First-principles data

N_O + H near the a-Al2O3/bixbyite-In2O3(001) interface, 2.5 Å from interface 1, on the bixbyite In2O3 side by r²SCAN (remark: one site in one model; the passivant doesn't stay bonded at the defect; a lower electronic state wasn't relaxed; includes a wider rearrangement of the stack; an unsure charge correction; its depth differs with its charge; the same calculation in HSE06 missed its lab check) => (+6/+5) charge-transition level measured from the valence-band top of bixbyite In2O3 0.63 eV